formula, symmetry, functional, remark, result
V4Mo3Cr, P4/mmm, r²SCAN, -, "abs. cross section per particle volume (small sphere in water, 400–700 nm) 9.5 μm²/μm³; abs. cross section per particle volume (small sphere in water, 700–1350 nm) 4.3 μm²/μm³"
monoclinic Ti6C3O2N, C2/m, r²SCAN, -, CIELAB lightness 67; a* 16; CIE 1976 b* coordinate 16; C* (CIELAB color) 23
WRu4Ga3, R-3m, r²SCAN, "metallic, and in good metals electrons carry most of the heat", B/G ratio 2.33; longitudinal elastic wave velocity (vl) 5.76 km s⁻¹; transverse elastic wave velocity vt 3.01 km s⁻¹; average sound velocity 3.37 km s⁻¹; Debye temp. 418 K; theoretical minimum κL 1.1 W/m-K
orthorhombic Sm3NiSi2, Pnma, r²SCAN, -, shear modulus 42.8 GPa; tensile modulus 108 GPa; Poisson's coefficient ν 0.26; theoretical density 6.76 g/cm³; modulus of hydrostatic compression 74.5 GPa; universal anisotropy index A^U 0.41
tetragonal FeNi8, I4/mmm, r²SCAN, -, net spin moment 0.96 μB/atom
monoclinic Na3Sr2UO6, C2/m, HSE06, -, largest unsigned sphere-projected magnetic moment among uranium sites 0.88 Bohr magnetons
tetragonal SrYIn6, P4/mmm, r²SCAN, -, "abs. cross section per particle volume (small sphere in water, 400–700 nm) 14 μm²/μm³; abs. cross section per particle volume (small sphere in water, 700–1350 nm) 2.6 μm²/μm³"
monoclinic Y2CoF8, C2/m, r2SCAN+U, -, elastic modulus c46 14.5 GPa
orthorhombic CaPdAl, Pbcm, r²SCAN, -, width of the hyperbolic frequency range 0.00 eV; ⟨ε2^inter⟩ (800–2500 nm) 34
cubic NiRhPdGa, F-43m, r²SCAN, -, nickel 3d density of states at the Fermi energy per eV per nickel atom 2.18; rhodium 4d density of states at the Fermi energy per eV per rhodium atom 0.98; palladium 4d density of states at the Fermi energy per eV per palladium atom 0.39; gallium 4s density of states at the Fermi energy per eV per gallium atom 0.022; gallium 4p density of states at the Fermi energy per eV per gallium atom 0.19
rhombohedral CoGa4, R-3m, r²SCAN, -, density of states at the Fermi level 0.34 per eV per atom
monoclinic La3YP4, P2/c, r2SCAN+rVV10, -, elastic modulus c11 146 GPa; elastic modulus c12 42.1 GPa; elastic modulus c13 54.6 GPa; elastic modulus c22 145 GPa; elastic modulus c23 54.6 GPa; elastic modulus c33 132 GPa
ZrMn6Si6, P6/mmm, r²SCAN, -, net spin moment 0.00 μB/atom
triclinic C11H9Br3Cu2N2O2, P-1, r2SCAN+rVV10, -, per-atom electron population of the occupied C(2p) states 2.7; barycentre of the filled part of the C 2p band referenced to the valence band edge Ev -5.34 eV; per-atom electron population of the occupied O(2p) states 4.7; barycentre of the filled part of the O 2p band referenced to the valence band edge Ev -4.25 eV; per-atom electron population of the occupied Br(4p) states 5.5; barycentre of the filled part of the Br 4p band referenced to the valence band edge Ev -1.75 eV
C4H7N3O3, P21/c, r2SCAN+rVV10, -, mean Bader charge on carbon atoms 0.55 e; mean Bader charge on hydrogen atoms 0.20 e; mean Bader charge on oxygen atoms -0.58 e; mean Bader charge on nitrogen atoms -0.61 e
tetragonal Sc2TiRu5Si2, P4/mbm, r²SCAN, -, per-atom electron population of the occupied Si(3p) states 2.7; EF-referenced center of mass of the occupied Si 3p partial DOS -4.21 eV